Calculated properties

r2SCAN+rVV10 gives the reaction O-H* + Ti(OiPr)4 → O-Ti(OiPr)3* + iPrOH (first ligand exchange) on hydroxylated β-Ga2O3(010), with 5.8 terminal OH and 5.8 bridging OH per nm² (1.37 nm² cell) a ZPE correction to the adsorption energy of the unreacted adsorbed state of -0.01 eV and a difference in zero-point energy between the separated products and the separated reactants (products minus reactants) of -0.01 eV.

RPBE on r2SCAN geometries predicts that La on W's site in amorphous W39Si23N38 (mean over sites) (remark: not checked against measurements; a learned potential made the glass) has an E_sub (vs. bulk La and bulk W) of -0.18 eV.

HSE06 ΔSCF on r2SCAN+rVV10 geometries gives a Si atom (bonded to 4 C) of intact adsorbed SiMe4 on pristine β-Si3N4(0001) (θ = 0.67 nm⁻²) (remark: not checked against measurements; the surface is metastable, as it has a lower form; at best metastable, as a reacted form is lower) a core-level Si 2p3/2 binding-energy shift (relative to Si bonded to 4 C in gaseous SiMe4) of 0.98 eV.

r2SCAN ΔSCF on r2SCAN+rVV10 geometries predicts that an N atom (in C8H20N2Si; bonded to 2 C and Si) of reacted SiH2(NEt2)2 (split into C8H20N2Si (on O and Ru) and 2 × H (on Ru)) on Ru(0001), with a quarter layer of O in hcp hollows (2×2) (coverage 0.57 per nm²) (remark: not checked against measurements; other products may be lower) has a core-level N 1s binding-energy shift (relative to N bonded to 2 C and Si in gaseous SiH2(NEt2)2, after adding the adsorbate-free surface's work function) of -0.52 eV, an initial-state part of the N 1s shift (relative to N bonded to 2 C and Si in gaseous SiH2(NEt2)2, after adding the adsorbate-free surface's work function) of 1.35 eV and a final-state (screening) part of the N 1s shift (relative to N bonded to 2 C and Si in gaseous SiH2(NEt2)2, after adding the adsorbate-free surface's work function) of -1.87 eV.

r2SCAN gives a Zn atom (bonded to 4 O; 3.24 Å from the defect) at an O vacancy (charge +2; the missing O was bonded to 1 Ga and 2 Zn; nearest metals Zn at 1.7 Å, Ga at 2.6 Å, Zn at 3.1 Å, Zn at 3.2 Å and Ga at 3.3 Å) in Ga-Zn-O in the amorphous phase (Ga:Zn at. ratio 1:2) (remark: such values missed their lab check; a learned potential made the glass) a QCC C_Q for Zn-67 of 23.8 MHz and a quadrupole asymmetry parameter η of 0.37.

r2SCAN+rVV10 gives the etch step (*Br)(*O)(*OH)2AlBr2 → the surface without it + AlBr3(g) (AlBr3 leaving; once the site has reacted with 3 HBr) on Al2O3 (amorphous, clean surface) (at the Al that starts bonded to O at 1.86, O at 1.92, O at 1.96, Br at 2.42, Br at 2.60 and Br at 2.65 Å, whose 1.92 Å bond breaks, whose 1.86 Å bond breaks, whose 1.96 Å bond breaks, 1.11 nm² cell) (remark: one patch of a glass that a learned potential made; the saddle covers only part of the step; the saddle may be that of another motion; charges from the smooth valence density) a net Bader charge on the Br atom involved in the reaction at the transition state of -0.77 e.

HSE06-D3(BJ) on r2SCAN+rVV10 geometries predicts that one N atom on free-standing monolayer h-BN, single B vacancy with 3 rim atoms replaced by O (remark: r2SCAN+rVV10 missed the one such barrier measured; the highest hop lies on one face, not in the crossing; the atom probably desorbs more easily than it passes; the top is a crossing of two spin states, not a saddle; changing places with one of the sheet's atoms may be far easier; a lower state that displaces an atom of the sheet isn't counted; partly strain, at r2SCAN+rVV10's lattice constant) has a crossing barrier through the membrane from the deepest minimum of 1.44 eV.

LAK on r2SCAN geometries gives an O atom (bonded to 1 Ga and 2 Zn; 3.11 Å from the defect) at an O vacancy holding one H (charge -1; as H on metal; the missing O was bonded to 1 In, 1 Ga and 1 Zn; nearest metals Ga at 1.5 Å, In at 1.9 Å, Zn at 2.4 Å, Ga at 3.4 Å and Ga at 3.6 Å) in amorphous oxide with a metal composition of In:Ga:Zn = 2:1:1 (remark: such values missed their lab check; a learned potential made the glass; it may ionize in a larger cell; metals trap two of the electrons, and in HSE06 such forms are almost never as stable as charge +1) a C_Q (e²qQ/h) of ¹⁷O of 3.94 MHz.

r2SCAN-D4//ωB97X-D3(BJ) gives the insertion reaction RuCl2(CO)3 + SiCl2 → Ru(SiCl3)Cl(CO)3 in the gas phase (remark: the same calculation in ωB97M-V missed its lab check on transition metals' reaction enthalpies) a molar reaction enthalpy ΔrH at T = 298 K of -285.6 kJ mol⁻¹.

HSE06 predicts that Ir on Zn's site in wurtzite ZnO (P63mc) (net spin 2 μB at charge +1 and 3 μB at charge 0) (remark: a lower electronic state was found; from an extrapolated curve; such values missed their lab check) has a reorganization energy in charge state 0, from the optimized geometry of charge state +1 of 2.03 eV.

LDA predicts that antipolar orthorhombic (Pbca) HfO2 with Er on 6.25% of the cation sites and compensating vacancies on 1.56% of the O sites (clamped to the polar phase's (001) plane at +2% biaxial strain, in its own lowest orientation, one quasi-random Hf30Er2O63 cell) (remark: not checked against measurements) has an energy relative to the polar orthorhombic Pca2_1 film of -21.7 meV per formula unit.

r2SCAN+rVV10 gives perovskite-type BaTiO3 in which lanthanum replaces 4 of the barium atoms and gallium replaces 4 of the titanium atoms in 8 formula units (unstressed Cc phase, one quasi-random configuration, a ≤ b ≤ c in the pseudocubic frame) (remark: not checked against measurements) a cell length a of 3.927 Å, a lattice parameter b of 3.927 Å, a length of lattice vector c of 3.952 Å, a V/Z of 60.94 Å³, an average cation–anion–cation bond angle between linked octahedra of 171.3 deg and a largest deviation of α, β or γ from 90° of 0.1 deg.

rev-vdW-DF2 gives the band of the scissor of CH2 bonded to C and Ir (mixed with the C-C stretch of CH2 bonded to C and Ir; one mode per cell) at the reacting site after the step Pt(MeCp)Me3 → C9H15Pt* + H* (Pt(MeCp)Me3 dissociates at a C-H bond of the ring's methyl) on bare iridium (111) substrate (1.0 nm² surface cell) (remark: not checked against measurements; the product may have lower forms) an integrated IR absorption intensity per cell, polarised along the surface normal of 0.1 km/mol.

DD-PBE0 on HSE06 geometries gives Mn_Ga–Cd_Ga in wurtzite GaN (charge -1, spin 2, about Cs symmetry, nucleus: Ga with 4 N at 1.94 to 1.95 Å, 3.2 Å from the atom with the most spin, mean of 2 alike) a ⁶⁹Ga nuclear quadrupole coupling eQV_zz/h of -4.33 MHz and a local spin population from Voronoi analysis of 0.009 electrons.

rev-vdW-DF2//r2SCAN+rVV10 predicts that the etch step Cl(g) → Cl (on its neighbour Si), with the surface's Si-Si parted (the first reaction of Cl• near the Si-Si dimer bond of (*O)(*Si)(*SiCl)SiCl; O inserted in one of its back bonds) on dimer-reconstructed Si(100)-(2×1) surface with each dimer atom capped by one Cl (1.18 nm² supercell) (remark: not checked against measurements; without the halogen atom's spin-orbit coupling) has an E(product) − E(separated reactants) of -1.52 eV.

r2SCAN gives a Ga atom (bonded to 4 O; to 5 O without the defect; 2.31 Å from the defect) at an O vacancy (charge +2; the missing O was bonded to 3 In and 1 Ga; nearest metals Ga at 2.3 Å, In at 2.6 Å, In at 2.6 Å, In at 2.6 Å and Zn at 2.7 Å) in amorphous In-Ga-Zn oxide (In:Ga:Zn = 4:1:1) (remark: such values missed their lab check; a learned potential made the glass) a ⁷¹Ga NMR quadrupolar coupling parameter C_Q of 18.4 MHz and a quadrupole asymmetry parameter η of 0.60.

r2SCAN on r2SCAN+rVV10 geometries predicts that Cl-doped HfS2 (P3̅m1), 1.04% Cl_S, 3.1×10²⁰ cm⁻³ (regular array of neutral impurities in a bulk layered crystal clamped at its undoped r2SCAN+rVV10 lattice) (remark: the same calculation in HSE06 missed its lab check) has a Δm*_opt/m*_opt due to SOC (rigid-band undoped host, same electron count) of 0.0 %.

r2SCAN+rVV10 gives a neutral Cd atom on Ga's site in clean (111)B surface of GaAs with 2×2 reconstruction (1.66 nm² supercell) a ⟨d(Cd–host)⟩ for Cd in atomic layer 2 of 2.63 Å, a d̄_Cd-host, fourth atomic layer of 2.59 Å and an average Cd–host bond length for Cd in the sixth atomic layer of 2.57 Å.

ωB97M-V//r2SCAN+rVV10 predicts that the reaction Sc* + 3 F* + 2 HCOOH(g) → Sc vacancy + ScF(HCOO)2(g) + 2 HF(g) at a top Sc atom (originally bonded to 6 F) on sixfold-coordinated site on ScF3(100) (1.62 nm² supercell) (remark: r2SCAN+rVV10 missed its lab check on which materials etch; includes a rearrangement of the surface; the vacancy's form may be peculiar to r2SCAN+rVV10) has a net reaction energy per atom removed of 4.12 eV.

r2SCAN gives an O atom (bonded to 1 In and 3 Zn; to 1 In and 4 Zn without the defect; 2.90 Å from the defect) at interstitial H (charge -1; as H on metal; nearest metals Zn at 1.6 Å, Zn at 1.7 Å, Zn at 2.9 Å, Zn at 3.2 Å and Zn at 3.2 Å) in In-Zn-O in the amorphous phase (In:Zn at. ratio 1:5) (remark: such values missed their lab check; a learned potential made the glass; usually not the lowest form at this charge; includes a lasting rearrangement of the glass) a C_Q (e²qQ/h) of ¹⁷O of 1.73 MHz and a quadrupole asymmetry parameter η of 0.66.

PBEsol on HSE06 geometries predicts that V_O–La_Hf in tetragonal HfO4Si (I4_1/amd, #141) (charge +2, spin 1/2, about C1 symmetry, nucleus: La with 7 O at 2.28 to 2.44 Å, part of the defect, 4.83 Å from the atom with the most spin) (remark: the defect's images may have set the spin's place) has a local spin population from Voronoi analysis of 0.007 electrons.

binary-encounter-Bethe (BEB) theory on G0W0 levels//ωB97X-D3(BJ) predicts that gaseous Ga(O2CH)2 (name: bis(formato)gallium) (remark: not checked against measurements) has a kiz (Maxwellian, Te = 2 eV) of 2.3e-16 m³/s, a kiz (Maxwellian, Te = 3 eV) of 1.9e-15 m³/s, a kiz (Maxwellian, Te = 5 eV) of 1.3e-14 m³/s and a kiz (Maxwellian, Te = 10 eV) of 7.4e-14 m³/s.

PBEsol gives Ti-substituted ZrO2 with the tetragonal P42/nmc structure and an Ti cation fraction of 12.5% (coherent with the (111) plane of the polar phase at -2% biaxial strain, in its own most stable orientation, one SQS supercell (Zr28Ti4O64)) (remark: the same calculation in r2SCAN+rVV10 missed its lab check; the tetragonal cell is distorted, and is tetragonal only on average) an energy relative to the polar orthorhombic Pca2_1 film of -15.2 meV per formula unit.

rev-vdW-DF2 with HSE06 band edges predicts that the point defect Ni_Zn in zinc-blende SZn (F-43m, #216) (chemical potentials referenced to the elemental phases) (remark: not checked against measurements) has a defect formation energy with EF halfway between the VBM and CBM of 1.78 eV and a thermodynamically stable charge state at EF = E_VBM + Eg/2 of 0.00 e.

PBEsol ΔSCF on r2SCAN+rVV10 geometries predicts that a surface Ge atom (bonded to 3 Ge, and to Hf of the adsorbate; 0.5 Å below the adsorbate-free surface's top heavy atom) beside intact adsorbed HfI4 on bare Ge(100), with buckled dimers (p(2×2)) (coverage 0.78 per nm²) (remark: its lab check passed, but had no case like this; a 3p hole stands in for the 3d one) has a Ge 3d5/2 core-level binding energy (CLBE, from the surface's pre-adsorption vacuum level, aligned to one measured peak) of 33.57 eV and a XPS chemical shift of Ge 3d5/2 from the substrate component of -0.25 eV.

r2SCAN gives an O atom (bonded to 2 In and 2 Zn; 3.79 Å from the defect) at an O vacancy holding one H (charge -1; as H on metal; the missing O was bonded to 3 In; nearest metals In at 2.1 Å, In at 2.2 Å, In at 2.3 Å, Zn at 3.1 Å and Zn at 3.2 Å) in amorphous In-Zn oxide (In:Zn = 1:1) (remark: such values missed their lab check; a learned potential made the glass; it may ionize in a larger cell; metals trap two of the electrons, and in HSE06 such forms are almost never as stable as charge +1) a C_Q (e²qQ/h) of ¹⁷O of -1.59 MHz and a quadrupole asymmetry parameter η of 0.23.

BEEF-vdW on rev-vdW-DF2 geometries predicts that an ordered monolayer of the carboxylic acid C12H22O2 (R-COOH → RCOO* + ½ H2, R = undec-10-enyl) on adsorbate-free Al(111) surface (3.63 molecules/nm², 1 per cell) (remark: this kind of calculation missed its lab check; such changes were mostly too negative; a thicker slab binds a little more weakly) has a work function shift ΔΦ on coating of -1.23 eV.

RPBE predicts that trigonal La2O3 (P-3m1, #164) (A-type structure, uniaxial tension along [2-1-10], all other stress components relaxed) (remark: not checked against measurements; in r2SCAN an instability sets in before the peak) has an engineering tensile strain at peak stress of 30 %.

r2SCAN+rVV10 gives a slab model of the orthorhombic Pbcn Hf0.5Zr0.5O2 (101) surface (free-standing, 8 cation layers) (indexed with a = 4.9 Å, b = 5.7 Å, c = 5.2 Å, alternating Hf/Zr layers, coverage of 2 H2O per 41 Å² surface cell on each side) (remark: not checked against measurements; it may have no barrier to the lower form; sensitive to the arrangement of H; only metastable) a ⟨dM–O⟩ for μ_3-O at the higher-E_vac surface of 2.14 Å, an average net Bader charge of O with 3 cation neighbors at the face with the higher E_vac of -1.32 e, a mean d(cation–OH) for OH bonded to 1 cation on the face with higher E_vac of 1.99 Å, an average net Bader charge of OH with 1 cation neighbor at the higher-vacuum-level surface of -0.66 e, an average bond length d of OH with 2 cation neighbors on the higher-vacuum-level side of 2.21 Å and a mean net charge per OH from Bader analysis (bound to 2 cations, higher-vacuum-level face) of -0.71 e.

r2SCAN on HSE06 geometries gives W_In–N_O in monoclinic GaInO4Zn (P2/m, #10) (Ga and Zn ordered in rows, charge +1, spin 1/2, on the In site with 6 O at a mean 2.19 Å and the O site with 1 Ga and 3 In at a mean 2.15 Å, about Cs symmetry, nucleus: O with 1 Zn at 2.02 Å, 1 W at 2.05 Å and 2 In at 2.19 to 2.24 Å, 2.05 Å from the atom with the most spin, mean of 2 alike) (remark: sensitive to the k-mesh; in a test radical the isotropic part was over 25% off the all-electron value) an isotropic ¹⁷O hyperfine constant A_iso of -16.3 MHz and a ¹⁷O anisotropic HFCC A_aniso (A∥ = A_iso + 2A_aniso) of -3.96 MHz.

r2SCAN on r2SCAN+rVV10 geometries predicts that intact adsorbed thiophene on pristine (-111) facet of m-HfO2 (θ = 0.76 nm⁻²) has an E_vac(with adsorbate) − E_vac(without adsorbate) of -0.49 eV.

r2SCAN gives an O atom (bonded to 1 In, 1 Ga and 2 Zn; 3.87 Å from the defect) at interstitial H (charge -1; as a hydroxyl; nearest metals Ga at 2.5 Å, Zn at 2.7 Å, Ga at 2.8 Å, Zn at 2.9 Å and In at 2.9 Å) in amorphous oxide with a metal composition of In:Ga:Zn = 1:3:6 (remark: not checked against measurements; a learned potential made the glass; metals trap two of the electrons, and in HSE06 such forms are almost never as stable as charge +1; includes a lasting rearrangement of the glass; without the cell's charged background, about 0.2 eV higher per unit of positive charge; with the core hole its sign may differ) an O 1s binding energy shift in the initial-state approximation, relative to the O mean in the pristine film of 0.15 eV and an O 1s binding energy shift in the initial-state approximation, relative to the same atom without the defect of 0.25 eV.